DFT results

Within DFT-r2SCAN, Mg3MnO4 (space group Cmmm) (remark: not the ground state; doubtful) is found to have a hole mass (harmonic mean over directions) of 1.884 m_e.
K2LiAg3V2O8 (space group P-4) (-1% biaxial strain in the (001) plane) was studied in DFT-PBEsol (remark: doubtful), where its hole mass (harmonic mean over directions) equals 1.738 m_e.
Within HSE06+D3, C6H14N4O6 (space group P2_1/c) (remark: doubtful) is found to have a hole mass (harmonic mean over directions) of 5.911 m_e.
Within DFT-r2SCAN, Hf3SiO8 (space group I-42m) is found to have a hole mass (harmonic mean over directions) of 2.243 m_e.
TlAuCdS2 (space group P2/c) was studied in HLE17, where its hole mass (harmonic mean over directions) equals 1.014 m_e.
Within DFT-r2SCAN, WO3 (tungsten trioxide) (space group P-42_1m) (+0.5% biaxial strain in the (110) plane) (remark: doubtful) is found to have a hole mass (harmonic mean over directions) of 1.655 m_e.
Within MGGAC, BiAsSe3 (space group R3m) is found to have a hole mass (harmonic mean over directions) of 0.805 m_e.
LaYIn2O6 (space group P4/mmm) was studied in mBEEF (remark: doubtful), where its hole mass (harmonic mean over directions) equals 0.659 m_e.
MgHgBeS3 (space group P3m1) was studied in DFT-PBEsol, where its hole mass (harmonic mean over directions) equals 0.542 m_e, its shear modulus (Hill average) equals 19.99 GPa, its Young's modulus (Hill average) equals 54.43 GPa, its elastic constant C11 equals 86.90 GPa and its elastic constant C12 equals 49.79 GPa.
Within TASK, 1T-platinum disulfide (+6.75% shear strain between [11-20] and [0001]) (remark: doubtful) is found to have a hole mass (harmonic mean over directions) of 0.513 m_e.
2H-zinc selenide (+3% uniaxial strain along [11-20]) was studied in DFT-r2SCAN, where its hole mass (harmonic mean over directions) equals 0.349 m_e, its energy relative to the unstrained cell equals 4.852 meV/atom and its uniaxial stress, positive in tension equals 2.251 GPa. Experimentally, unstrained ZnSe (zincblende, F-43m) has a hole mass of 0.6 m_e.
C20Cl14N4 (space group P-1) (at 3 GPa) was studied in WC, where its hole mass (harmonic mean over directions) equals 3.186 m_e.